Computed values

Compound  Space group  Case  Theory  Result
tetragonal In$_2$GaAsSb$_2$  I-4m2  In-site Al, 1 out of 10  r2SCAN  lattice constant a 4.405 Å; lattice constant c 18.83 Å; mean distance from the doped site to its 4 nearest neighbours 2.591 Å; change in volume per atom -1.359 %
trigonal MgHg$_2$Te$_3$  P3m1  Te-site P (site 3 of 6), 1 out of 18  r2SCAN  lattice constant a 4.591 Å; lattice constant c 22.48 Å; mean distance from the doped site to its 4 nearest neighbours 2.491 Å; change in volume per atom -2.033 %
alpha-arsenic telluride  -  Te-site Sc (site 1 of 3), 1 out of 18  r²SCAN+rVV10  lattice constant a 13.78 Å; lattice constant b 4.050 Å; lattice constant c 10.29 Å; mean distance from the doped site to its 3 nearest neighbours 2.922 Å; change in volume per atom -3.067 %
K2BaThS4  P2/m  Cl substituting for S (next to 2 Ba, 3 K and 1 Th), 1 in 16  r2SCAN  lattice constant a 7.703 Å; lattice constant b 4.311 Å; lattice constant c 7.747 Å; mean distance from the doped site to its 6 nearest neighbours 3.223 Å; change in volume per atom -0.489 %
M'-type gadolinium tantalate  -  O-site Si (4-fold site), 1 out of 16  PBEsol  lattice constant a 5.106 Å; lattice constant b 5.532 Å; lattice constant c 5.667 Å; mean distance from the doped site to its nearest neighbour 1.814 Å; change in volume per atom 6.167 %
hexagonal V$_5$BGe$_3$  P6$_3$/mcm  -  r2SCAN  lattice constant a 7.303 Å; lattice constant c 4.903 Å
tetragonal Hf$_2$TaRu  P4/mmm  Hf-site Sc, 1 out of 16  r2SCAN  lattice constant a 3.217 Å; lattice constant c 7.127 Å; mean distance from the doped site to its 13 nearest neighbours 2.998 Å; change in volume per atom 0.038 %
tetragonal HfTi$_2$Zn$_3$  P4/mmm  -  r2SCAN  lattice constant a 3.173 Å; lattice constant c 9.543 Å; density 8.130 g/cm³; mean distance to the nearest neighbour 2.726 Å; shortest distance between two atoms 2.701 Å
monoclinic CaP$_2$O$_4$H$_4$  C2/c  -  r²SCAN+D3(BJ)  lattice constant a 14.85 Å; lattice constant b 5.675 Å; lattice constant c 6.506 Å
monoclinic La$_3$Au$_4$Sn$_2$  C2/m  -  r2SCAN  lattice constant a 11.45 Å; lattice constant b 4.725 Å; lattice constant c 9.213 Å; density 10.44 g/cm³; mean distance to the nearest neighbour 2.919 Å; β of the conventional cell 113.0 °
monoclinic strontium dialuminate  C2/c  Al-site In (site 1 of 2), 1 out of 16  HSE06  lattice constant a 13.19 Å; lattice constant b 9.113 Å; lattice constant c 5.573 Å; mean distance from the doped site to its 4 nearest neighbours 2.040 Å; change in volume per atom 2.011 %
monoclinic Ba$_2$Ir$_2$BSn$_2$  C2/m  -  r2SCAN  lattice constant a 12.44 Å; lattice constant b 4.608 Å; lattice constant c 8.156 Å